When tetragonal InScN2 (110) [P4/mmm] (4.6 Å film) is calculated with DFT-PBE, the work function Φ is 3.92 eV. When tetragonal CdCo2Si [P4/mmm] is calculated with SevenNet-0 (machine-learned potential), the GH is 56.90 GPa, the polycrystalline Young's modulus (Hill) is 154.9 GPa, the C11 is 312.6 GPa, the C12 is 169.7 GPa, the C13 is 123.8 GPa and the C33 is 245.3 GPa. We ran DFT-PBEsol on a sheet of Ta2Nb2SSe7 [Cm] (2 layers) and found that its N(E) within ~0.2 eV of EF is 0.552 states/eV per atom. We ran DFT-PBE on the (010) surface of CuGaSeTe [Cc] (8.3 Å film) and found that its surface energy γ is 0.29 J m⁻².